Computed values

Si dangling bond with O_3 back-bonding and an added H, near the SiO2-on-Si(110) interface of model 2, 3.5 Å deep in a-SiO2, measured from interface 1 by HSE06 hybrid DFT (remark: one site in one model; a lower structure may be missing; this method missed its lab check) -> H passivation (binding) energy vs. interstitial H at 4.1 Å depth in amorphous SiO2, EF − EV = 0 in Si, positive if bound 1.86 eV, E_bind(H) referenced to H interstitial 4.1 Å deep in a-SiO2, EF = (EV + EC)/2 of Si, positive for binding 2.98 eV, EB for H relative to H_i 4.1 Å into a-SiO2 (EF at Si CBM, EB > 0 bound) 3.43 eV
(0001) surface of β-Si3N4 covered with NH2 (6.0 nm⁻²) and NH (6.0 nm⁻²), reaction N-Si(SiCl3)(NH2)2* + NH3 → N-Si(NH2)3* + SiHCl3 (co-reactant's ligand exchange; following N-H* + Si2Cl6 → N-Si(SiCl3)Cl2* + HCl and then N-Si(SiCl3)Cl2* + NH3 → N-Si(SiCl3)Cl(NH2)* + HCl and then N-Si(SiCl3)Cl(NH2)* + NH3 → N-Si(SiCl3)(NH2)2* + HCl; the grafted Si is bonded to one NH of the surface; SiCl3 = trichlorosilyl), lateral cell size 1.50 nm² by transition-state theory on r2SCAN+rVV10 (remark: this method missed its lab check on barriers) -> log10(k/s⁻¹) from the adsorbed state at 300 °C 4.8, log10(k/s⁻¹) from the adsorbed state at 400 °C 5.6
amorphous ternary oxide containing gallium and zinc in a mole ratio of 5 to 1, Ga atom (bonded to 4 O and 1 H; to 4 O without the defect; 2.08 Å from the defect) at an O vacancy holding one H (charge -1; as H on metal; the missing O was bonded to 2 Ga and 2 Zn; nearest metals Zn at 1.6 Å, Ga at 1.8 Å, Ga at 2.1 Å, Zn at 2.2 Å and Ga at 3.2 Å) by LAK on r2SCAN geometries (remark: such values missed their lab check; a learned potential made the glass; metals trap two of the electrons) -> nuclear quadrupole coupling constant C_Q of ⁷¹Ga 14.8 MHz
C [Fd-3m], (N(C)–Al(C)) defect complex, minimum-energy configuration at every charge state by HSE06 hybrid DFT -> ΔEf (q = -1, EF = E_VBM) at a hydrostatic volume change ΔV/V0 = -1.5% 501 meV, ΔEf (q = -1, EF = E_VBM) at a hydrostatic volume change ΔV/V0 = +1.5% -493 meV, change in defect formation energy at -2% biaxial strain in the (001) plane, most favorable orientation, charge state -1, Fermi level at the VBM 755 meV, change in defect formation energy at +2% biaxial strain in the (001) plane, most favorable orientation, charge state -1, Fermi level at the VBM -1547 meV, ΔE_form (-1% strain, uniaxial stress ∥ [110], q = -1, EF at VBM, most stable orientation) 165 meV, ΔE_form (+1% strain, uniaxial stress ∥ [110], q = -1, EF at VBM, most stable orientation) -465 meV
ordered Hf0.5Zr0.5O2 [Pc], (W(Hf)–Al(Hf)) defect complex, polar orthorhombic phase, Hf and Zr in alternate (001) planes, charge -2, spin 3/2, about C1 symmetry, nucleus: Zr with 7 O at 2.05 to 2.29 Å, 3.42 Å from the atom with the most spin by r2SCAN on HSE06 geometries (remark: hardly checked against measurements for such a metal; the isotropic part lacks core polarization; in a test radical the isotropic part was over 25% off the all-electron value) -> axial hyperfine parameter b of ⁹¹Zr (defined by A∥ = a + 2b) -0.28 MHz
hydroxylated hexagonal La2O3(0001), with 10.0 OH per nm², reaction O-TiCl3* + H2O → O-TiCl2(OH)* + HCl (co-reactant's ligand exchange; following O-H* + TiCl4 → O-TiCl3* + HCl; the grafted Ti is bonded to one O and two OH of the surface), 1.20 nm² cell by HSE06-D3(BJ)//r2SCAN+rVV10 (remark: r2SCAN+rVV10 missed its lab check on barriers; the barrier may be largely the molecule's release from another site) -> ΔE‡ (from the adsorbed state) 1.03 eV, apparent barrier referenced to separated reactants 0.06 eV, reverse barrier from an intermediate 0.88 eV, effective energy barrier including the desorption step (largest climb from any state to any later state) 1.59 eV
splitting of Ni(CO)4* into Ni(CO)3* and CO* on the silicon-terminated (111) face of NiSi2 already carrying 7.8 adsorbed chlorine atoms per square nanometer, lateral cell area: 1.15 nm² by harmonic transition-state theory on optB88-vdW//rev-vdW-DF2 (remark: the same calculation in rev-vdW-DF2 missed its lab check on clean surfaces' barriers; no saddle was found on the path; may be too fast, as any rise to the separated fragments isn't counted) -> log10 kf(200 °C) in s⁻¹ 3.3, log10 kf(300 °C) in s⁻¹ 5.6, log10 kf(400 °C) in s⁻¹ 7.3, log10 of the reactive sticking probability at 300 °C, assuming no blocking by the layer -7.1
Mo(110) (clean), band of the symmetric C-H stretch of CH3 bonded to C (one mode per cell) at the reacting site after the step ZnEt2 → ZnEt* + Et*, A_cell = 1.1 nm² by DFT (PBEsol) (remark: such values missed their lab check in r2SCAN+rVV10; the product may have lower forms) -> ω_harm 2914 cm^-1
bulk crystalline FeF3 [R-3c], etch reaction FeF3(s) + 3 Hhfac(g) → Fe(hfac)3(g) + 3 HF(g) by ωB97M-V//r2SCAN+rVV10 (remark: only r2SCAN+rVV10 has a lab check's verdict; another spin state is close in energy) -> energy of the overall reaction per atom removed 1.28 eV
amorphous ternary oxide containing indium and gallium in a mole ratio of 3 to 1, In atom (bonded to 4 O; 3.88 Å from the defect) at interstitial H (charge +1; as a hydroxyl; nearest metals Ga at 2.5 Å, In at 2.6 Å, In at 2.9 Å, In at 3.0 Å and In at 3.1 Å) by LAK on r2SCAN geometries (remark: such values missed their lab check, which had only other elements; a learned potential made the glass) -> ¹¹⁵In quadrupolar coupling constant C_Q -244 MHz
VSi2 [P6222], B at a vacancy trap on the Si sublattice, B with 5 Si and 5 V neighbors, incl. vacancy formation, μ_B from α-rhombohedral B, μ_Si from pure Si by PBEsol on rescaled r2SCAN geometries (remark: not checked against measurements) -> solution energy E_sol excluding zero-point energy 1.42 eV
dangling bond on a Ge atom back-bonded to two Ge and one Si, near the interface between SiO2 and unstrained Si0.25Ge0.75(001), 0.5 Å into the Si0.25Ge0.75 from interface 2, total charge 0, reaction: Ge-H + H2O → Ge-OH + H2 by r2SCAN + transition-state theory with a kT/h prefactor (remark: one path at one site in one model; not checked against measurements) -> decadic logarithm of the forward rate constant in 1/s, corrected for zero-point energy, at 125 °C -11.3, decadic logarithm of the forward rate constant in 1/s, corrected for zero-point energy, at 400 °C -1.2
reaction Ti(cyclo[CCHCHCHCH])(Cp)* → Ti(Cp)* + cyclo[CCHCHCHCH]* on Si/Ti-terminated C54-TiSi2(131) (axes a < b < c) by harmonic transition-state theory on RPBE//rev-vdW-DF2 (remark: an adsorbate's ring lies on the surface, and has nearly left its metal; the saddle has no imaginary mode on a rigid slab) -> log10 kf(200 °C) in s⁻¹ 7.7, log10 kf(300 °C) in s⁻¹ 8.6, log10 kf(400 °C) in s⁻¹ 9.2
monoclinic HfO2 [P21/c], (Cu(i)–Mg(Hf)) defect complex, charge 0, spin 1/2, about C1 symmetry, nucleus: Hf with 7 O at 2.07 to 2.22 Å and 1 Cu at 2.65 Å, 2.65 Å from the atom with the most spin by DD-PBE0 on HSE06 geometries -> ∫(ρ↑ − ρ↓) dV over the atom's Voronoi cell -0.005 electrons
Ru [P63/mmc], ordered substitutional alloy with Pd occupying 1/16 of the Ru sites, P-6m2 Ru15Pd cell, zero net charge, [0001] tensile loading, transverse and shear stresses relaxed by r2SCAN meta-GGA (remark: not checked against measurements; run without spin, though a magnetic state lies lower at the highest stress; earlier instabilities weren't tested; the pure host has one before its peak) -> ideal tensile strength σ_ideal at the first Cauchy stress maximum 35.7 GPa, engineering strain at the peak of the tensile stress–strain curve 12.5 %, change in ideal tensile strength relative to the pure host -21.5 %
Al [Fm-3m], tungsten replacing aluminum at the 60-degree (1/2)⟨110⟩ dislocation, slip vector 1/2⟨110⟩ on (111), line sense along ⟨110⟩, one defect per 8.5 Å of dislocation length by r2SCAN on PBEsol geometries (remark: this method missed its lab check; only the best place tried, as it's hardly bound or is repelled) -> defect–dislocation binding energy, positive for attraction -0.01 eV
wurtzite GaN [P63mc], (F(i)–Mn(Ga)) defect complex, charge 0, spin 3/2, about Cs symmetry, nucleus: Ga with 4 N at 1.94 to 1.98 Å, 3.22 Å from the atom with the most spin, mean of 2 alike by HSE06 hybrid DFT (remark: the isotropic part lacks core polarization) -> smallest-magnitude principal value of the ⁶⁹Ga hyperfine tensor 18.0 MHz, middle principal value of A(⁶⁹Ga) by magnitude 18.1 MHz, largest-magnitude principal value of the ⁶⁹Ga hyperfine tensor 21.5 MHz
Ir(111) (clean), band of the bend of CH bonded to two C and Ru (mixed with the C-C stretch of CH bonded to two C and Ru; the 4th highest in wavenumber of 6 such; 2 modes per cell) at the reacting site after the step RuCp2 → Ru(C5H5)* + C5H5*, A_cell = 1.0 nm² by r2SCAN+rVV10 (remark: such values missed their lab check in r2SCAN+rVV10; the product may have lower forms) -> harmonic vibrational frequency of the band's lowest mode 1013 cm^-1, harmonic wavenumber of the highest mode in the band 1024 cm^-1
amorphous ternary oxide containing indium and gallium in a mole ratio of 1 to 2, O atom (bonded to 2 In and 1 Ga; 2.67 Å from the defect) at an O vacancy (charge +2; the missing O was bonded to 2 In and 2 Ga; nearest metals Ga at 2.3 Å, In at 2.4 Å, Ga at 2.4 Å, In at 2.4 Å and Ga at 3.3 Å) by LAK on r2SCAN geometries (remark: such values missed their lab check; a learned potential made the glass) -> electric quadrupole coupling constant C_Q of the O-17 nucleus 4.06 MHz
V_O+NH near the interface of amorphous HfO2 on amorphous InGaZn4O7, 0.2 Å deep in a-HfO2, measured from interface 1 by HISS (remark: one site in one model; shallow levels aren't counted; the passivant doesn't stay bonded at the defect; the defect moves or rebonds away from this site; a nearby site is lower; a lower state of another sort isn't counted; includes a wider rearrangement of the stack; a more oxidized form may be more stable; its depth differs with its charge) -> stable charge state at the a-InGaZn4O7 VBM 6 e
gas-phase ligand exchange Ni(Me-amd)2 + SiH2Cl2 → Ni(Me-amd)Cl + SiH2ClN(C(CH3)(NCH3))(CH3), Me-amd: N,N'-dimethylacetamidinate by transition-state theory with Eckart tunneling on ωB97M-V//ωB97X-D3(BJ) (remark: not checked against measurements; spin-contaminated; part of the path wasn't followed, so the barrier may be higher; needs a change of spin, so may be far slower; overstated, as the saddle lies below the reactants) -> common logarithm of the limiting high-pressure reaction probability per collision via the singlet route at 100 °C -2.3, common logarithm of the limiting high-pressure reaction probability per collision via the singlet route at 200 °C -3.1, common logarithm of the limiting high-pressure reaction probability per collision via the singlet route at 300 °C -3.6, common logarithm of the limiting high-pressure reaction probability per collision via the singlet route at 400 °C -3.9
ZrSi [Cmcm], (V(Zr)–O(i)) defect complex by r2SCAN meta-GGA (remark: not checked against measurements) -> ΔEf relative to the most stable O site (Zr-rich limit set by E_f = 0 for a native defect) 6.42 eV, ΔEf relative to the most stable O site (Si-rich limit set by E_f = 0 for a native defect) 0.36 eV, relative formation energy of O (most stable site = 0) at chemical potentials midway between the two limits 2.53 eV
C_O+H near the a-SiO2/a-InGaZnO4 interface (model 2), 6.6 Å deep in a-InGaZnO4, measured from interface 1 by r2SCAN meta-GGA (remark: one site in one model; includes a wider rearrangement of the stack; the passivant doesn't stay bonded at the defect; not checked against measurements) -> binding energy Eb referenced to an isolated H atom, positive for a bound state, with the defect charge unchanged at 0 2.87 eV
Y,V-codoped polar orthorhombic ZrO2 (Pca2₁) with 6.25% Y and 6.25% V on the cation sites, cell and ions relaxed to zero stress, single Zr28Y2V2O64 SQS cell by DFT-LDA (remark: not checked against measurements; uncertain, as one strain is very soft) -> K_VRH 198 GPa, shear modulus G (VRH) 89 GPa
octafluorocyclobutane adsorbed on bare wurtzite ZnO(10-10), molecularly adsorbed at 0.75 per nm² by rev-vdW-DF2//r2SCAN+rVV10 (remark: not checked against measurements) -> adsorption energy (negative if bound) -0.38 eV
Co(0001) (clean surface), C atom (bonded to 3 H and C) of intact adsorbed BuNH2, θ = 1.19 nm⁻² by RPBE ΔSCF on r2SCAN+rVV10 geometries (remark: its lab check passed, but had no case like this; the hole is probably overscreened in this small cell) -> binding energy of the C 1s photoemission line (zero at the Fermi level, calibrated using one measured line) 284.86 eV
aqueous conversion of [Ba(C4H4O6)(H2O)6] (distorted tricapped trigonal prismatic, singlet, ligand bound by 2 alcohol OH and 1 carboxyl O, protonated at coordinated alcohol O ×2) to [Ba(C4H4O6)(H2O)7] (bicapped square antiprismatic, singlet, ligand bound by 2 alcohol OH and 1 carboxyl O, protonated at coordinated alcohol O ×2), balanced by liquid water; ligand, in any protonation state: L-tartrate by LC-ωPBE-D3(BJ)/SMD//B3LYP-D4 with no outer waters (remark: not checked against measurements) -> standard ΔG at 25 °C 24.8 kJ/mol
w-AlN, point defect Co(Al), net spin moment: 5 μB for charge +1, 4 μB for charge 0 by HISS (remark: such values missed their lab check) -> full width at half maximum of the emission band at 0 K for electron capture at charge +1 0.55 eV
amorphous In-Ga-Zn oxide (In:Ga:Zn = 1:1:2), In atom (bonded to 6 O at 2.05 to 2.26 Å), defect-free, quenched sample 7 by r2SCAN with semicore states (remark: such values missed their lab check, which had only other elements; a learned potential made the glass) -> ¹¹⁵In quadrupolar coupling constant C_Q 202 MHz
bixbyite In2O3, point defect Pd(In), In site type: 6 × O at mean 2.18 Å, spin polarization 0 μB at q = +1 and 1 μB at q = 0 by HISS (remark: such values missed their lab check) -> energy released on relaxing charge state +1 from the equilibrium geometry of charge state 0 to its own 1.37 eV, S (q = +1, from the q = 0 geometry) 26, effective phonon energy at charge +1, +1/0 configuration coordinate 49 meV, energy released on relaxing charge state 0 from the equilibrium geometry of charge state +1 to its own 1.38 eV, S (q = 0, from the q = +1 geometry) 33, effective phonon energy at charge 0, +1/0 configuration coordinate 39 meV
non-crystalline In–Ga–Zn oxide with [In]:[Ga]:[Zn] = 3:2:1, O atom (of a hydroxyl; neighbours Ga at 1.93 Å (which has 4 O), In at 2.15 Å (5 O), In at 2.52 Å (6 O); H at 0.996 Å; 1.0 Å from the defect) at an O vacancy holding two H (charge +2; as one H on metal and a hydroxyl; the missing O was bonded to 3 In and 1 Ga; nearest metals In at 2.1 Å, In at 2.2 Å, Ga at 2.4 Å, In at 2.4 Å and Ga at 3.7 Å) by r2SCAN meta-GGA (remark: not checked against measurements; a learned potential made the glass; without the cell's charged background, about 0.2 eV higher per unit of positive charge; with the core hole its sign may differ) -> O 1s XPS binding energy shift (initial-state approximation) referenced to the mean of all O sites in the defect-free film 0.90 eV, ΔEB(O 1s, initial state) with respect to the same site in the defect-free cell 1.53 eV
polar orthorhombic (Pca21) Hf0.5Zr0.5O2 with La on 3.12% of the cation sites and F on 1.56% of the anion sites, stress-free, one quasi-random Zr16Hf15LaO63F cell, lowest unconstrained path found for polarization reversal in 32 formula units by r2SCAN+rVV10 -> cell volume per cation at the saddle point 33.87 Å³, calculated energy band gap (at the transition state) 4.59 eV